* gas-phase ion-pair formation e⁻ + SiBr(OMe)3 → SiBr(OMe)2⁻ + OCH3⁺ (rearranged) + e⁻: CCSD(T)//ωB97X-D3(BJ) (remark: not checked against measurements) thermochemical threshold at 0 K 10.21 eV
* gas-phase dissociative electron attachment e⁻ + Pt(OH)(acac) → Pt(acac) + OH⁻, acac: acetylacetonato: PBE0-D3(BJ)//ωB97X-D3(BJ) (remark: not checked against measurements) thermochemical threshold at 0 K 2.00 eV
* gas-phase dissociative electron attachment e⁻ + MgCp(NHtBu) → MgCp⁻ + NHtBu: ωB97M-V//ωB97X-D3(BJ) (remark: not checked against measurements) thermochemical threshold at 0 K 2.35 eV
* the gas-phase dissociative ionization e⁻ + SeH(NEt2) → Se(NEt2) + H⁺ + 2 e⁻: ωB97M-V//ωB97X-D3(BJ) (remark: not checked against measurements) thermochemical threshold at 0 K 16.15 eV
* the gas-phase dissociative ionization e⁻ + PhPO3H2 → C6H6O2P (SMILES O=[P](O)c1ccccc1) + OH⁺ + 2 e⁻, parent molecule: phenylphosphonic acid: CCSD(T)//ωB97X-D3(BJ) (remark: not checked against measurements) thermochemical threshold at 0 K 18.02 eV
* gas-phase dissociative ionization e⁻ + Sb(OH)(OiPr)2 → Sb(OH)(OiPr)⁺ + OiPr + 2 e⁻: r2SCAN-D4//ωB97X-D3(BJ) (remark: not checked against measurements) thermochemical threshold at 0 K 10.17 eV
* gas-phase dissociative ionization e⁻ + Zr(SiMe3)(OMe)3 → Zr(OMe)3⁺ + SiMe3 + 2 e⁻: B2GP-PLYP-D3(BJ)//ωB97X-D3(BJ) (remark: not checked against measurements) thermochemical threshold at 0 K 8.42 eV
* gas-phase dissociative ionization e⁻ + Sc(iPr)Cl2 → Sc(iPr)Cl + Cl⁺ + 2 e⁻: B2GP-PLYP-D3(BJ)//ωB97X-D3(BJ) (remark: not checked against measurements) thermochemical threshold at 0 K 18.28 eV
* the gas-phase dissociative ionization e⁻ + NbF4(OtBu) → NbF4⁺ + OtBu + 2 e⁻: r2SCAN-D4//ωB97X-D3(BJ) (remark: not checked against measurements) thermochemical threshold at 0 K 12.13 eV
* EI fragmentation ZrF₄(CO) + e⁻ → [CO]⁺ + ZrF₄ + 2e⁻ (gas phase): CCSD(T)//ωB97X-D3(BJ) (remark: not checked against measurements) thermochemical threshold at 0 K 14.28 eV
* gas-phase dissociative ionization e⁻ + TiH(vinyl)3 → TiH(vinyl)2⁺ + C2H3 + 2 e⁻: r2SCAN-D4//ωB97X-D3(BJ) (remark: not checked against measurements) thermochemical threshold at 0 K 9.47 eV